Formula & Method & Remark & Activation energy for adatom hopping along the easiest direction [eV] & Surface exchange barrier [eV] \\
\hline
isolated Mo adatom on Cu(100) with 25% Ta in the top layer & r²SCAN+rVV10 & not checked against measurements; a lower site may have been missed; the adatom is metastable, as it's lower once it enters or rearranges the surface; it may sink or react before it hops; the adatom is partly embedded, or the surface buckles under it; the added element's arrangement is assumed & 1.152 & 0.276 \\